DFT results

formula	space group	case	theory	remark	result
sulphotsumoite (Bi3Te2S)	-	-	PET-OMat-S+D3(BJ) (machine-learned potential)	-	average volume per atom 31 A^3/atom
BiSb3Se3Te3	Cm, no. 8	-	LDA	doubtful: it includes the strain energy of another functional's geometry	ΔEf -0.2 eV atom⁻¹
AgInPCl	P-6m2, no. 187	P = 2 GPa	GGA-PBE	-	unit cell dimension a 4.592 Å; c lattice constant 5.540 Å; crystallographic density Dx 4.746 g/cc; nearest-neighbor distance averaged over all atoms 2.651 Å; shortest center-to-vertex distance in the P coordination polyhedron 2.651 Å; longest P bond length in the first coordination shell 2.770 Å
ordered AgCl0.6I0.4	Immm, no. 71	-	PET-OMat-S (machine-learned potential)	-	lowest Γ-point phonon frequency excluding acoustic modes (imaginary reported as negative) -28.83 cm^-1
Hf2ZrNbO8	C222	-	MACE-MPA-0 (machine-learned potential)	-	ΔEf -3.4 eV atom⁻¹
TiNbCo6	P4/mmm, no. 123	+1.5% equibiaxial strain in (001)	PET-OMat-S (machine-learned potential)	-	energy relative to the unstrained structure 3.909 meV/atom; average of the two in-plane principal stresses (tension taken as positive) 3.417 GPa
Ag3Cu3Pb2	Pmm2	-	PBE+SOC	-	electronic DOS in a window of about ±0.2 eV centered on the Fermi energy 0.270 states/eV per atom
Pd2GaSb	Pmn21, no. 31	-	GGA-PBEsol	-	ΔEf -0.5 eV atom⁻¹
fresnoite (Ba2TiSi2O8)	-	-2.25% equibiaxial strain in (100)	GLLB-SC	-	theoretical minimum vertical band gap 6.672 eV
V2WMoSe8	P-6m2, no. 187	-	GGA-PBE	-	magnetic moment 0.2 Bohr magnetons per atom
δ-tungsten mononitride	-	-	AM05	-	elastic stiffness constant C13 284.6 GPa; elastic stiffness constant C33 768.3 GPa; elastic stiffness constant C44 133.4 GPa
Co3Pd4Ni3	Cm, no. 8	uniaxially strained by -1.6% along [100]	GGA-PBEsol	-	electronic DOS in a window of about ±0.2 eV centered on the Fermi energy 1.175 states/eV per atom; spin polarization near the Fermi level -74.83 %; largest local magnetic moment (spin contribution) 1.930 μ_B; energy relative to the unstrained structure 1.085 meV/atom; stress along the uniaxial loading direction (positive for tension) -1.790 GPa
RbYS2	R-3m, no. 166	-1% equibiaxial strain in (11-20)	GGA-PBEsol	without LO-TO splitting	ω_max(Γ) 275 cm^-1
Ti6VC2N5	R3m	+1.5% biaxial strain in the (0001) plane	PET-OMat-S (machine-learned potential)	-	energy relative to the unstrained structure 6.692 meV/atom; average of the two in-plane principal stresses (tension taken as positive) 7.226 GPa
EuCu2GeS4	P3121, no. 152	-	PBE+U	-	ΔEf -1.0 eV atom⁻¹
Sr2TiRuO6	P4/mmm	at 10 GPa	GGA-PBE	doubtful	electronic DOS in a window of about ±0.2 eV centered on the Fermi energy 0.328 states/eV per atom; spin polarization near the Fermi level 20.64 %
Ag2Al3	P-3m1, no. 164	-4.5% strain along [0001], no Poisson relaxation	r²SCAN	-	nearest-neighbor distance averaged over all atoms 2.511 Å; shortest center-to-vertex distance in the Al coordination polyhedron 2.475 Å; longest Al bond length in the first coordination shell 3.092 Å
D019 Ti3Sn	P63/mmc	-	TPSS	-	average volume per atom 18 A^3/atom
AgBiCl4	-	2D form, uniaxial strain of +2% parallel to the shortest primitive vector	GGA-PBE	-	CBM depth below vacuum 5.0 eV
mawbyite (H2PbFe2As2O10)	-	spin-restricted	GGA-PBE	-	energy relative to the ferromagnetically initialized state 440.8 meV per Fe atom
ordered Au2Sb0.5As0.5	P4mm, no. 99	in the Cu4SbAs lattice	GGA-PBE	-	nearest-neighbor distance averaged over all atoms 2.470 Å; average distance from the Au site to the atoms in its nearest-neighbour shell 2.719 Å
MnPtSb	F-43m, no. 216	-	GGA-PBE	without LO-TO splitting	ω_max(Γ) 165 cm^-1
Tl2SiBrI5	I4mm, no. 107	in the Cs2SiBrI5 lattice	B3LYP	-	theoretical minimum vertical band gap 1.490 eV
HfNbC2	P4/mmm, no. 123	-	r²SCAN	-	average volume per atom 12 A^3/atom
PtCu5	P4/mmm	on the lattice of NiCu5	GGA-PBEsol	-	nearest-neighbor distance averaged over all atoms 2.460 Å; mean distance between the platinum site and the 12 closest atoms 2.573 Å
Mo2CoNiP2	P-62m, no. 189	P = 4.5 GPa	SevenNet-l3i5 (machine-learned potential)	-	average volume per atom 12 A^3/atom
InAl4As3Sb2	R3m, no. 160	-	GGA-PBEsol	-	directionally averaged hole effective mass (harmonic mean) 0.185 m_e
KCO2	Pbam, no. 55	sheared by +1.5% between the [010] and [001] axes	GGA-PBEsol	-	theoretical band-gap energy 2.7 eV
GeTa3C3Sn	R3m, no. 160	-	PET-OMAD-S (machine-learned potential)	-	bulk modulus B 161 GPa
Cr2HfTiN4	P2/m, no. 10	sheared by +3.6% between the [100] and [010] axes	GGA-PBEsol	doubtful	magnetic moment 0.5 Bohr magnetons per atom
ordered IrCl0.5Br2.5	Amm2, no. 38	-	r²SCAN	-	directionally averaged hole effective mass (harmonic mean) 2.775 m_e
AlBN2	P3m1, no. 156	-	GGA-PBEsol	-	unit cell dimension a 2.851 Å; c lattice constant 4.669 Å; crystallographic density Dx 3.324 g/cc; nearest-neighbor distance averaged over all atoms 1.641 Å; shortest center-to-vertex distance in the N coordination polyhedron 1.518 Å; longest N bond length in the first coordination shell 1.891 Å